Task: estimate the r2SCAN with a full core hole result for an O atom (of a hydroxyl; neighbours Ga at 1.96 Å (which has 5 O), Zn at 2.12 Å (4 O), In at 2.40 Å (5 O); H at 0.996 Å; 1.0 Å from the defect) at interstitial H (charge +1; as a hydroxyl; nearest metals Ga at 2.5 Å, Zn at 2.6 Å, Zn at 2.7 Å, In at 2.7 Å and Zn at 3.1 Å) in glassy InGaZnO4 (convolved with a 1 eV broadening function, energies calibrated on the observed peak of ZnO) (remark: such values missed their lab check; a learned potential made the glass).
Answer: onset of the O K-edge absorption (where the cross-section reaches 0.25 Mb) 533.22 eV, centroid of the O K-edge absorption (over 528 to 548 eV) 539.58 eV, peak energy of the O K-edge absorption (1st of 3 peaks) 536.6 eV, peak energy of the O K-edge absorption (2nd of 3 peaks) 538.8 eV and peak energy of the O K-edge absorption (3rd of 3 peaks) 543.5 eV